Calculated properties

| compound | space group | case | method | workfunction [eV] | experimental value |
|---|---|---|---|---|---|
| Mg-Ga compound MgGa | I41/a, tetragonal | (100) face | r²SCAN | 3.7 | - |
| Ta6N2H(10-10) | P-31m, trigonal | - | r²SCAN | 3.7 | - |
| WS3 | P21/m | (100) surface | r²SCAN+rVV10 | 5.8 | - |
| Ca-Pt compound CaPt | Pm-3m, cubic | (211) face | r²SCAN | 3.1 | - |
| LiY2Ru | Fm-3m | (210) surface | r²SCAN+rVV10 | 3.1 | - |
| RaIr2Si2 | I4/mmm | (001) surface | r²SCAN | 1.5 | - |
| potassium palladium arsenide K2Pd3As | P63/mmc, hexagonal | (0001) face | r²SCAN | 2.2 | - |
| Ca-Ga compound CaGa4 | C2/m, monoclinic | (010) face | r²SCAN | 3.9 | - |
| Yb-Sc-Au compound YbScAu2 | Fm-3m, cubic | (100) face | r²SCAN+rVV10 | 4.3 | - |
| Sn | P6/mmm | (0001) surface | PBE | 4.1 | Sn (I41/amd): work function 4.38 eV (clean surface in vacuum) |
| La-Ir compound LaIr | Pm-3m, cubic | (210) face | PBE | 2.9 | - |
| tungsten technetium arsenide WTc2As | Fm-3m, cubic | (110) face | r²SCAN+rVV10 | 4.4 | - |
| CsPt4P3 | P4/mmm | (001) surface | r²SCAN+rVV10 | 4.7 | - |
| Sc2Ni2Pb | Cmmm | (111) surface, no spin | r²SCAN | 3.8 | - |
| Cs-Li-Pt compound CsLi2Pt3 | P6/mmm, hexagonal | (0001) face | PBE | 1.9 | - |
| SrLaNi2N2 | P-4m2 | (001) surface | r²SCAN | 2.4 | - |
| half-Heusler MgPdSb(110) | - | - | r²SCAN | 4.5 | - |
| C15 Laves phase BaRh2(211) | - | - | PBE | 3.0 | - |
| CaLuPt | Cmcm | (010) surface | r²SCAN+rVV10 | 2.7 | - |
| Y-Co compound Y2Co | I4/mcm, tetragonal | (100) face | r²SCAN | 2.6 | - |
| Ca-Th-Ni compound CaTh3Ni4 | Pmmn, orthorhombic | (001) face, spin-unpolarized | r²SCAN+rVV10 | 2.8 | - |
| Er4Pt3 | R-3m | (0001) surface | r²SCAN | 2.5 | - |
| dicobalt phosphide(110) | Fm-3m, cubic | spin-unpolarized | PBE | 4.7 | - |
| Cs-Lu-In compound CsLu4In5 | P4/mmm, tetragonal | (001) face | PBE | 1.8 | - |
| barium nickel germanide BaNiGe | Pnma, orthorhombic | (101) face, spin-unpolarized | r²SCAN | 1.9 | - |
| L21 ScAg2In(110) | - | - | r²SCAN+rVV10 | 4.2 | - |
| BaCuAu | P-6m2 | (0001) surface | PBE | 2.0 | - |
| B2 ZrPd(211) | Pm-3m, cubic | - | r²SCAN+rVV10 | 3.8 | - |
| titanium tungsten arsenide TiW4As4 | I4/m, tetragonal | (310) face | r²SCAN | 4.5 | - |
| B2 TiTc(211) | - | - | PBE | 4.0 | - |
| Zr3Si4Te2(001) | I4/mmm, tetragonal | - | r²SCAN | 4.7 | - |
| barium platinum oxide Ba3PtO | Pnma, orthorhombic | (100) face | r²SCAN+rVV10 | 2.5 | - |